DFT results

crystal; case; theory; remark; isotropic ¹¹⁵In hyperfine coupling a [MHz]; axial ¹¹⁵In hyperfine coupling b (A∥ = a + 2b) [MHz]
c-In₂O₃; substitutional Mg on the In site (MgIn), charge 0, spin 1/2, on the In site with 6 O at a mean 2.19 Å, about C2 symmetry, nucleus: In with 6 O at 2.17 to 2.23 Å, 4.74 Å from the atom with the most spin, mean of 2 alike; HSE; "a lower, rearranged state exists; the isotropic part lacks core polarization"; -9.72; 0.27